formula & space group & case & functional & remark & result \\
\hline
bare TiN(100) & - & reaction [C4H7O]* + Mo(PhEt)2 → [C4H7O]Mo(PhEt)* + PhEt (Mo(PhEt)2 = bis(ethylbenzene)molybdenum) at a full inhibitor layer of butanal (bound by butanal → C4H7O* + ½ H2; 5.6 per nm²), 1.78 nm² cell & optB88-vdW//r²SCAN+rVV10 & not checked against measurements; the separated products may be too high & reaction energy from the separated reactants to the separated products 1.57 eV \\
amorphous-phase Ga2O3 & - & Ga atom (neighbours O at 1.91, 1.92, 1.94, 2.04 and 2.10 Å; nearest metal Ga at 2.98 Å; 4.47 Å from the defect) at an O vacancy (charge +1; the missing O was bonded to 3 Ga; nearest metals Ga at 1.7 Å, Ga at 2.0 Å, Ga at 2.8 Å, Ga at 3.1 Å and Ga at 3.4 Å) & HSE06 on r²SCAN geometries & not checked against measurements; a learned potential made the glass; it may ionize in a larger cell; this method's Ga and In couplings were 30 to 70% too small in two measured radicals; the isotropic part lacks core polarization; this form is never the stable one in HSE06 & isotropic hyperfine coupling a_iso of gallium-69 459 MHz; ⁶⁹Ga hyperfine tensor principal component with the smallest absolute value 450 MHz; principal value of A(⁶⁹Ga) with the second-largest magnitude 450 MHz; largest-magnitude principal value of the ⁶⁹Ga hyperfine tensor 479 MHz \\
amorphous SiO2 with 4.1 OH per nm² & - & reaction O-H* + MoO2Cl2 → O-MoO2Cl* + HCl at a full inhibitor layer of butyltrihydroxysilane (bound by Si(nBu)(OH)3 + H* → SiC4H11O2* + H2O; 2.8 per nm²), 1.45 nm² cell & r²SCAN+rVV10 & an unconfirmed saddle; one patch of a glass that a learned potential made; the slab has a lower form & Bader charge on the reacting O atom in the transition state -1.44 e; Bader charge on the reacting H atom in the transition state 0.50 e; Bader charge on the reacting Mo atom in the transition state 2.59 e; Bader charge on the reacting Cl atom in the transition state -0.53 e \\
Lu8Te & P-62m & r2SCAN structure & r²SCAN+SOC + Boltzmann transport with a constant relaxation time & the same calculation in r2SCAN missed its lab check on Hall coefficients for a constant mean free path; a component's sign depends on the scattering that is assumed; so anisotropic that a polycrystal's value can lie far from the mean & ordinary RH (B ∥ a, B → 0, 295 K) -4.10 ×10⁻¹⁰ m³/C; initial slope dρ_H/dB of the ordinary Hall resistivity at 295 K for B ∥ c (negative if electron-like) -50.6 ×10⁻¹⁰ m³/C; ordinary Hall effect (OHE) coefficient averaged over orientations at 295 K (weak field, negative for electrons) -19.6 ×10⁻¹⁰ m³/C \\
a-InGaZnO (In:Ga:Zn = 2:1:2) & - & O atom (bonded to 2 In and 1 Ga; to 3 In and 1 Ga without the defect; 2.61 Å from the defect) at an O vacancy holding one H (charge -1; as H on metal; the missing O was bonded to 3 In and 1 Ga; nearest metals Ga at 1.6 Å, In at 2.2 Å, In at 2.4 Å, In at 2.5 Å and Ga at 3.4 Å) & HSE06 on r²SCAN geometries & such values missed their lab check; a learned potential made the glass; it may ionize in a larger cell; metals trap two of the electrons, and in HSE06 such forms are almost never as stable as charge +1; includes a lasting rearrangement of the glass; the sign means little, as η is near 1 & C_Q(¹⁷O) 5.46 MHz \\
cubic rhodium aluminide & No. 221 & migration of a lattice Rh atom into a neighboring V_Rh site, 2.98 Å hop along (1, 0, 0) in fractional coordinates & RPBE + a wind-force scattering model & the same calculation in r2SCAN missed its lab check; the scattering model may not suit this case; its sign is often wrong in transition metals & electron-wind coefficient K = Z*_wind ρ for current along the jump (negative for a push along the electron flow) 83 μΩ·cm \\
Ge_2O≡Ge dangling bond near the Ge(001)/SiO2 interface & - & 0.6 Å into the Ge from interface 1, total charge 0, reaction: Ge• + H2 → Ge-H + H & HISS & one path at one site in one model; the released atom ends up bonded, not free; not checked against measurements & initial-state energy, EIS, with the lone neutral dangling bond and H2 in the gas phase as the energy zero 0.12 eV; ETS − E(DB⁰) − E(H2, gas) 1.15 eV; reaction energy from isolated reactants to isolated products 1.28 eV \\
hexagonal titanium diboride & No. 191 & Cu(Ti) defect & PBEsol on r²SCAN geometries & not checked against measurements; may not be converged with the cell's size & dissolution energy of Cu with elemental bulk Cu and Ti as reference states 5.20 eV \\
MgCp2 adsorbed on Si0.5Ge0.5(100)-(2×1), with one Cl on each dimer atom & - & coverage 0.82 per nm², reacted: MgC10H10Cl (with Cl from the surface, on Cl and Si), 3 Mg-C and 1 C-H bonds opened and 1 C-H bond formed & RPBE-D3//r²SCAN+rVV10 & not checked against measurements; one random arrangement of the alloy; other products may be lower & E_ads for reactive adsorption from the gas phase (negative if exothermic) -0.43 eV \\
diamond cubic silicon & - & Nb(i) defect, charge 0, spin 1/2, about C3v symmetry, nucleus: Si with 4 Si at 2.31 to 2.35 Å, 4.84 Å from the atom with the most spin & PBEsol on HSE06 geometries & sensitive to the k-mesh & integrated spin magnetization in the atom's Voronoi volume 0.027 electrons \\
[1-10](113) symmetric tilt grain boundary in C11b-type WSi2 & - & - & r2SCAN & not checked against measurements & W_sep 3.35 J/m2 \\
Si-H bond cleavage in SiH(GeH3)F-H (SiGe cluster model) by aqueous HF & - & 3 additional explicit water molecules, 1 M etchant, associative mechanism & DLPNO-CCSD(T)/CBS//B3LYP-D4 plus ωB97M-V/SMD solvation & this method missed its lab check & ΔGRC relative to isolated reactants (T = 25 °C) 33.1 kJ mol⁻¹; ΔG‡(TS1) vs. separated reactants (Si–F formation, 25 °C) 43.4 kJ mol⁻¹; ΔG(INT) vs. separated reactants (adduct, 25 °C) 37.1 kJ mol⁻¹; G_rel of the second TS (Si–H bond rupture with H transfer, 25 °C, zero at the isolated reactants) 71.6 kJ mol⁻¹; G(product complex) − G(separated reactants) at 25 °C -65.4 kJ mol⁻¹ \\
adsorbed CH3C(CH)CH2 on Al/Ni-terminated NiAl(110) & - & - & optB88-vdW//rev-vdW-DF2 & the same calculation in rev-vdW-DF2 missed its lab check & reaction energy of formation from gaseous CH4 and gaseous H2 3.78 eV \\
bare W(110) & - & N atom (in C8H24N4Ta; bonded to 2 C and Ta, and to W of the surface; one of 3 alike) of reacted Ta(NMe2)5 (split into C8H24N4Ta (on W) and C2H6N (on W)), coverage 0.88 per nm² & PBEsol ΔSCF on r²SCAN+rVV10 geometries & its lab check passed, but had no case like this; other products may be lower & EB(N 1s) (EF = 0, calibrated to one experimental line) 398.77 eV \\
O vacancy with two H inside, in amorphous InZnO (cation ratio In:Zn = 1:1) & - & site average, EF at the conduction-band edge, referenced to ½O2 and ½H2 & HISS & a learned potential made the glass; not checked against measurements & E_f (q = +2) 2.70 eV; E_f (q = 0) 4.17 eV \\
cubic carbon & No. 227 & glide on (111) with slip vector 1/2[1-10], shuffle plane, 2% in-plane biaxial compression & LDA on r²SCAN geometries & not checked against measurements & γus (normal and lateral relaxation) 9278 mJ/m² \\